Calculated properties

ωB97M-V//r²SCAN+rVV10 run on NH2/NH-terminated amorphous Si3N4 (4.3 NH2/nm², 4.3 NH/nm²), dicarbonyl(cyclopentadienyl)(ethyl)ruthenium adsorbed on a full inhibitor layer of acetic acid (bound by AcOH + NH2* → C2H3O2* + NH3; 4.3 per nm²), surface cell area 1.16 nm² (remark: not checked against measurements; one patch of a glass that a learned potential made; the slab has a lower form) finished: energy change on adsorption of the intact molecule (negative if bound) = -0.94 eV
ωB97M-V//r²SCAN+rVV10 run on amorphous SiO2 with 4.1 OH per nm², bis(ethylcyclopentadienyl)ruthenium adsorbed on a full inhibitor layer of trimethoxy(phenyl)silane (bound by SiPh(OMe)3 + H* → SiC8H11O2* + CH4O; 2.1 per nm²), less one molecule per cell,, 1.45 nm² cell (remark: not checked against measurements; one patch of a glass that a learned potential made; the reference layer relaxed to a lower form; the slab has a lower form) finished: energy change on adsorption of the intact molecule (negative if bound) = -1.10 eV
r²SCAN+rVV10 run on amorphous Ta2O5 surface bearing 4.7 OH groups per nm², bis(ethylcyclopentadienyl)ruthenium adsorbed on a full inhibitor layer of aniline (bound by aniline + OH* → C6H6N* + H2O; 3.9 per nm²), less one molecule per cell,, surface cell area 1.27 nm² (remark: not checked against measurements; crowded by its periodic images; one patch of a glass that a learned potential made; the slab has a lower form) finished: energy change on adsorption of the intact molecule (negative if bound) = -0.75 eV
r²SCAN+rVV10 run on amorphous TiO2 surface bearing 4.1 OH groups per nm², H2 adsorbed on a full inhibitor layer of 3-hexyne (bound by hexyne + H* → C6H11*; 2.7 per nm²), surface cell area 1.46 nm² (remark: this method missed its lab check on layers' densities and losses; one patch of a glass that a learned potential made) finished: energy change on adsorption of the intact molecule (negative if bound) = -0.07 eV
r²SCAN+rVV10 run on Cu2O(100) with 5.6 bridging OH per nm² (a model of copper's native oxide), MoCl5 adsorbed on a full inhibitor layer of butanethiol (bound by BuSH + OH* → C4H9S* + H2O; 5.6 per nm²), 1.43 nm² cell (remark: not checked against measurements; the adsorbed precursor is ionized, so this holds only at about one per cell) finished: energy change on adsorption of the intact molecule (negative if bound) = -0.96 eV
r²SCAN+rVV10 run on bare Ru(0001) slab, bis(cyclopentadienyl)dihydridomolybdenum adsorbed, surface cell area 1.01 nm² (remark: crowded by its periodic images; the adsorbed molecule has a nearly broken bond) finished: energy change on adsorption of the intact molecule (negative if bound) = -4.31 eV
rev-vdW-DF2//r²SCAN+rVV10 run on bare Mo(110), MoCl5 adsorbed on a full inhibitor layer of methanesulfonic acid (bound by MeSO3H → CH3SO3* + ½ H2; 5.9 per nm²), less one molecule per cell,, 1.54 nm² cell (remark: not checked against measurements; the adsorbed precursor is ionized, so this holds only at about one per cell; the reference layer relaxed to a lower form) finished: energy change on adsorption of the intact molecule (negative if bound) = -2.42 eV
HSE06-D3(BJ)//r²SCAN+rVV10 run on amorphous HfO2 surface bearing 6.7 OH groups per nm², (cyclopentadienyl)tris(dimethylamido)hafnium adsorbed on a full inhibitor layer of butanethiol (bound by BuSH + OH* → C4H9S* + H2O; 3.3 per nm²), less one molecule per cell,, surface cell area 1.19 nm² (remark: not checked against measurements; one patch of a glass that a learned potential made) finished: energy change on adsorption of the intact molecule (negative if bound) = -0.90 eV
rev-vdW-DF2//r²SCAN+rVV10 run on bare TiN(100), MoCl5 adsorbed on a full inhibitor layer of acetic acid (bound by AcOH → C2H3O2* + ½ H2; 5.6 per nm²), 1.78 nm² cell (remark: not checked against measurements; the adsorbed precursor is ionized, so this holds only at about one per cell) finished: energy change on adsorption of the intact molecule (negative if bound) = -1.46 eV
rev-vdW-DF2//r²SCAN+rVV10 run on bare Pt(111), dimethylbis(methylcyclopentadienyl)hafnium adsorbed, 1.07 nm² cell (remark: this method missed its lab check on desorption; a lower, reacted state exists; its electronic state is in doubt) finished: energy change on adsorption of the intact molecule (negative if bound) = -1.78 eV
rev-vdW-DF2//r²SCAN+rVV10 run on bare W(110) slab, MoCl5 adsorbed on a full inhibitor layer of 1-hexyne (bound by BuCCH → C6H9* + ½ H2; 5.4 per nm²), surface cell area 1.48 nm² (remark: not checked against measurements; the adsorbed precursor is ionized, so this holds only at about one per cell) finished: energy change on adsorption of the intact molecule (negative if bound) = -0.95 eV
r²SCAN+rVV10 run on amorphous WO3 with 4.1 OH per nm² (a model of tungsten's native oxide), MoO2Cl2 adsorbed on a full inhibitor layer of ethanol (bound by EtOH + OH* → C2H5O* + H2O; 3.4 per nm²), less one molecule per cell,, 1.46 nm² cell (remark: not checked against measurements; one patch of a glass that a learned potential made) finished: energy change on adsorption of the intact molecule (negative if bound) = -0.76 eV
rev-vdW-DF2//r²SCAN+rVV10 run on amorphous Si2N2O slab bearing NH2 (1.7 nm⁻²), OH (3.4 nm⁻²) and NH (3.4 nm⁻²), MoO2Cl2 adsorbed on a full inhibitor layer of (dimethylamino)trimethylsilane (bound by SiMe3(NMe2) + H* → SiC3H9* + C2H7N; 2.5 per nm²), surface cell area 1.18 nm² (remark: not checked against measurements; one patch of a glass that a learned potential made; the slab has a lower form) finished: energy change on adsorption of the intact molecule (negative if bound) = -0.37 eV
rev-vdW-DF2//r²SCAN+rVV10 run on bare Cu(111) slab, tricarbonyl(trimethylenemethane)ruthenium adsorbed on a full inhibitor layer of butylamine (bound by BuNH2 → C4H10N* + ½ H2; 6.1 per nm²), surface cell area 1.48 nm² (remark: not checked against measurements) finished: energy change on adsorption of the intact molecule (negative if bound) = -0.25 eV
r²SCAN+rVV10 run on amorphous Al2O3 with 7.2 OH per nm², Mo(CO)6 adsorbed on a full inhibitor layer of HCOOH (bound by HCOOH + OH* → CHO2* + H2O; 4.5 per nm²), 1.11 nm² cell (remark: not checked against measurements; one patch of a glass that a learned potential made; the slab has a lower form) finished: energy change on adsorption of the intact molecule (negative if bound) = -0.59 eV
ωB97M-V//r²SCAN+rVV10 run on Ge(100)-(2×1) with H-Ge-Ge-H surface dimers (one H per dimer atom), PH3 adsorbed, surface cell area 1.28 nm² (remark: not checked against measurements) finished: energy change on adsorption of the intact molecule (negative if bound) = -0.30 eV